SevenNet-0 (machine-learned potential) predicts that an isolated sheet of SSeZr (+1% biaxial strain in its plane) has an energy relative to the unstrained cell of 1.738 meV/atom and a mean in-plane stress, positive in tension of 0.678 N/m.